Computed values

| Formula | Space group | System | Theory | Remark | Surface energy γ [J m-2] |
|---|---|---|---|---|---|
| PtGaAl4 | I41/amd | (110) surface, 8.4 Å film | DFT (PBEsol) | - | 1.3 |
| Ba1 In1 Sn1 Zn2 | P4/nmm | (100) slab, film 9.3 angstroms in thickness | vdW-DF-C09 | doubtful: it includes the strain energy of another functional's geometry | 1.0 |
| Fe4Ni5 | I4/mmm | (100) surface, 7.5 Å film | EAM (force field) | - | 2.0 |
| Ag5 Sn1 | Cmmm | (010) slab, film 12.1 angstroms in thickness | DFT (PBEsol) | - | 1.2 |
| Hf8 Sn1 | I4/mmm | (110) slab, film 13.4 angstroms in thickness | DFT (PBEsol) | - | 2.1 |
| Cu1 Ni3 Sn3 | Cm | (010) slab, film 10.1 angstroms in thickness | DFT-LDA | doubtful: it includes the strain energy of another functional's geometry | 1.3 |
| Al3 Cu2 Ni1 Y3 | P-62m | (10-10) slab, film 18.0 angstroms in thickness | HSEsol | doubtful: it includes the strain energy of another functional's geometry | 1.5 |
| Au1 Ru4 Sc5 | P4/mmm | (110) slab, film 9.1 angstroms in thickness | PET-MAD-S 1.6 (machine-learned potential) | - | 2.0 |
| Cd3 Hg2 S3 Se2 | C2 | (100) slab, film 9.4 angstroms in thickness | HSE06 hybrid DFT | - | 0.5 |
| MoCoNi | P3m1 | (11-20) surface, 5.2 Å film | DFT (PBEsol) | - | 2.5 |
| Be1 Se4 Zn3 | R3m | (11-20) slab, film 7.8 angstroms in thickness | DFT (PBEsol) | - | 0.4 |
| Au1 Ni2 Sn2 | P3m1 | (11-20) slab, film 8.5 angstroms in thickness | r2SCAN+rVV10 | - | 1.3 |
| Hf3 Rh1 S6 | R-3 | (11-20) slab, film 6.1 angstroms in thickness | MACE-MPA-0 (machine-learned potential) | - | 0.5 |
| Ag2 Ga1 Sn1 Sr1 | Imm2 | (010) slab, film 6.7 angstroms in thickness | DFT (PBEsol) | - | 0.8 |
| InGaB2As4 | P1 | (010) surface, 5.5 Å film | HSE06 hybrid DFT | - | 0.7 |
| BeCd4Te5 | Imm2 | (100) surface, 6.7 Å film | HSE06 hybrid DFT | - | 0.2 |
| Ge1 O2 | C2/m | (001) slab, film 19.6 angstroms in thickness | HISS | doubtful: it includes the strain energy of another functional's geometry | 0.7 |
| Al3 Pt2 Rh1 | P4/mmm | (110) slab, film 6.2 angstroms in thickness | DFT (PBEsol) | - | 1.7 |
| Al1 Fe1 Mn1 Nb1 | F-43m | (110) slab, film 4.2 angstroms in thickness | SevenNet-0 (machine-learned potential) | - | 2.2 |
| Bi1 Nb1 O4 | Cmc21 | (110) slab, film 11.3 angstroms in thickness | MS2 | doubtful: it includes the strain energy of another functional's geometry | 0.5 |
| Ir3 Rh5 | P4/mmm | (110) slab, film 5.7 angstroms in thickness | DFT (PBEsol) | - | 3.0 |
| Ga4AlN2As3 | R3m | (11-20) surface, 7.3 Å film | DFT (PBEsol) | - | 0.2 |
| Pb2SnSeTe2 | P3m1 | (11-20) surface, 11.1 Å film | HISS+SOC | doubtful: it includes the strain energy of another functional's geometry | 0.2 |
| Al1 Ta6 Ti8 | R-3 | (10-11) slab, film 11.8 angstroms in thickness | DFT (PBEsol) | - | 2.5 |
| Mg1 Mn1 Si1 | P4/nmm | (100) slab, film 9.5 angstroms in thickness | DFT (PBEsol) | - | 1.8 |
| Mg1 S2 Zn1 | Pnma | (010) slab, film 3.7 angstroms in thickness | r2SCAN meta-GGA | doubtful: the cells may differ in a second way, such as a distortion that only some of them made, so their differences needn't come from the stated change | 0.5 |
| VWAsP | Pmn21 | (010) surface, 5.7 Å film | r2SCAN meta-GGA | - | 2.2 |
| TiCrN | P4/nmm | (100) surface, 4.4 Å film | PET-OMat-S (machine-learned potential) | - | 2.9 |
| Cs2 F7 Pa1 | C2/c | (001) slab, film 10.4 angstroms in thickness | PET-MAD-S 1.6 (machine-learned potential) | - | 0.2 |
| Bi2 Hg1 Sn2 | P-1 | (100) slab, film 13.2 angstroms in thickness | HSE06 hybrid DFT | doubtful: it includes the strain energy of another functional's geometry | 0.3 |
| Ni3 Pt2 | I4/mmm | (101) slab, film 5.3 angstroms in thickness | HSE06 hybrid DFT | doubtful: it includes the strain energy of another functional's geometry | 1.7 |
| As4 Bi1 La5 | R-3m | (11-20) slab, film 8.7 angstroms in thickness | r2SCAN meta-GGA | - | 1.1 |